{"compound": "RhTa5", "space_group": "Cmmm, orthorhombic", "system": "neutral Va_{Ta} (next to 8 Ta), 36-atom cell, Ta-rich", "method": "PBEsol", "formation energy E_f [eV]": 2.97}
{"compound": "ScMnAsO", "space_group": "P4/nmm", "system": "neutral Sc interstitial, 32-atom cell, from the pure elements", "method": "r2SCAN", "formation energy E_f [eV]": 1.06}
{"compound": "La8Ge5Sb", "space_group": "I-4", "system": "neutral La interstitial, 28-atom cell, from the pure elements", "method": "r2SCAN+SOC", "remark": "doubtful: it includes the strain energy of another functional's geometry", "formation energy E_f [eV]": 1.97}
{"compound": "Sn7CdO8", "space_group": "Pmm2, orthorhombic", "system": "neutral Va_{O} (site 2 of 5), 32-atom cell, from the pure elements", "method": "HSE06", "remark": "doubtful: it includes the strain energy of another functional's geometry", "formation energy E_f [eV]": 2.66}
{"compound": "Mn3Rb2Se4", "space_group": "Ibam, orthorhombic", "system": "neutral Mn_{Rb}, 36-atom cell, from the pure elements", "method": "HSE06", "remark": "not the ground state; doubtful: it includes the strain energy of another functional's geometry", "formation energy E_f [eV]": 3.59}
{"compound": "Mo4SSe5Te2", "space_group": "P3m1, trigonal", "system": "neutral Va_{Te} (site 2 of 2), 36-atom cell, from the pure elements", "method": "MACE-MPA-0+D3(BJ) (machine-learned potential)", "formation energy E_f [eV]": 1.71}
{"compound": "SnAg2PdMg4", "space_group": "R-3m, rhombohedral", "system": "neutral Sn_{Mg} (14-fold site), 32-atom cell, from the pure elements", "method": "PET-MAD-S 1.6 (machine-learned potential)", "formation energy E_f [eV]": 0.59}
{"compound": "GaPd2Mg", "space_group": "P6_3/mmc, hexagonal", "system": "neutral Pd_{Ga}, 32-atom cell, from the pure elements", "method": "PBEsol", "formation energy E_f [eV]": 1.40}
{"compound": "Ag3Pt13", "space_group": "Amm2, orthorhombic", "system": "neutral Va_{Ag} (next to 2 Ag and 10 Pt), 32-atom cell, Pt-rich", "method": "HSE06", "remark": "doubtful: it includes the strain energy of another functional's geometry", "formation energy E_f [eV]": 0.94}
{"compound": "AuNiLa2Mg4", "space_group": "Amm2, orthorhombic", "system": "neutral La_{i}, 32-atom cell, from the pure elements", "method": "vdW-DF3-opt1", "remark": "doubtful: it includes the strain energy of another functional's geometry", "formation energy E_f [eV]": 2.10}
{"compound": "BiK3As6Se12", "space_group": "P-3, trigonal", "system": "neutral K_{i}, 44-atom cell, from the pure elements", "method": "r2SCAN+D3(BJ)-ATM", "remark": "doubtful: it includes the strain energy of another functional's geometry", "formation energy E_f [eV]": -0.39}
{"compound": "AlGaRh2Mn2Ti2", "space_group": "P-4m2, tetragonal", "system": "neutral Al_{Ga}, 32-atom cell, from the pure elements", "method": "r2SCAN+rVV10", "remark": "doubtful: it includes the strain energy of another functional's geometry", "formation energy E_f [eV]": -0.64}
{"compound": "Ga4CuIr3Sr2", "space_group": "P-4m2, tetragonal", "system": "neutral H_{i}, 30-atom cell, from the pure elements", "method": "r2SCAN", "formation energy E_f [eV]": 0.06}
{"compound": "Ba3YSb2O9", "space_group": "P-3m1", "system": "neutral Y-on-Ba antisite (site 1 of 2), 30-atom cell, from the pure elements", "method": "LDA", "remark": "doubtful: it includes the strain energy of another functional's geometry", "formation energy E_f [eV]": 2.00}
{"compound": "Rh4ZrLa2Sb3", "space_group": "P-4m2, tetragonal", "system": "neutral Va_{Sb} (4-fold site), 30-atom cell, from the pure elements", "method": "HSE06", "remark": "doubtful: it includes the strain energy of another functional's geometry", "formation energy E_f [eV]": 4.37}
{"compound": "Bi2PtNiO8", "space_group": "P2/m, monoclinic", "system": "neutral Ni_{Bi}, 24-atom cell, from the pure elements", "method": "PBEsol", "remark": "doubtful", "formation energy E_f [eV]": 2.27}
{"compound": "BiSnAg2Au2", "space_group": "I4mm, tetragonal", "system": "neutral Va_{Bi}, 30-atom cell, from the pure elements", "method": "r2SCAN+SOC", "remark": "doubtful: it includes the strain energy of another functional's geometry", "formation energy E_f [eV]": 0.81}
{"compound": "Fr4AuBr3", "space_group": "Cmmm", "system": "neutral Br-on-Au antisite, 32-atom cell, from the pure elements", "method": "HSE06", "formation energy E_f [eV]": -3.39}
{"compound": "AlGaInSb3", "space_group": "Cm, monoclinic", "system": "neutral Va_{Sb} (next to 1 Al, 1 Ga and 2 In), 36-atom cell, from the pure elements", "method": "SCAN+rVV10", "remark": "doubtful: it includes the strain energy of another functional's geometry", "formation energy E_f [eV]": 2.59}
{"compound": "MnScLi2Se4", "space_group": "P2/m, monoclinic", "system": "neutral Va_{Sc}, 32-atom cell, from the pure elements", "method": "r2SCAN+rVV10", "remark": "doubtful: it includes the strain energy of another functional's geometry", "formation energy E_f [eV]": 7.27}
{"compound": "Hg5ZnTe6", "space_group": "P3m1", "system": "neutral Te vacancy (site 6 of 6), 48-atom cell, from the pure elements", "method": "r2SCAN+D4", "remark": "doubtful: it includes the strain energy of another functional's geometry", "formation energy E_f [eV]": 1.53}
{"compound": "In2ZnZr3", "space_group": "P4/mmm, tetragonal", "system": "neutral H_{i}, 24-atom cell, from the pure elements", "method": "PBEsol", "remark": "doubtful", "formation energy E_f [eV]": -0.01}
{"compound": "Sc5S7", "space_group": "C2/m", "system": "neutral S vacancy (site 4 of 4), 36-atom cell, Sc-rich", "method": "r2SCAN+D3(BJ)", "formation energy E_f [eV]": 0.49}
{"compound": "Ga7N2P3As2", "space_group": "P1, triclinic", "system": "neutral N_{i}, 28-atom cell, from the pure elements", "method": "PBEsol", "formation energy E_f [eV]": 1.80}